DFT results

compound; case; functional; remark; result
nitrided SiO2 on the (0001) and (000-1) faces of 4H-SiC; "O atom (bonded to 3 Si at 1.75 to 1.76 Å; 4.2 Å from the defect's centre; 3.1 Å into the amorphous SiO2 from the interface at the Si face (0001) of 4H-SiC) at an O vacancy (charge +1; spin moment 1 μB; 5.4 Å into the amorphous SiO2 from the interface at the C face (000-1) of 4H-SiC) in a stack"; r2SCAN ΔSCF on HSE06 geometries; "atoms' shifts narrowly missed their lab check; one small model of the interface; the mean of any spin-split line; the carrier is trapped on other atoms nearby; not converged with the cell's size"; oxygen 1s binding energy minus its average over the interior of the amorphous SiO2 lacking the defect 1.87 eV
amorphous Al2O3 with an orthorhombic HfO2(100) overlayer; "O atom (bonded to 2 Al at 1.83 to 1.98 Å and 2 Hf at 2.12 to 2.25 Å; at the interface) in a stack"; PBEsol ΔSCF on HSE06 geometries; "atoms' shifts narrowly missed their lab check; one small model of the interface"; "core-level O 1s binding-energy shift (relative to the mean line inside the atom's own layer) 0.86 eV; initial-state part of the O 1s shift (relative to the mean line inside the atom's own layer) 0.36 eV; final-state (screening) part of the O 1s shift (relative to the mean line inside the atom's own layer) 0.50 eV"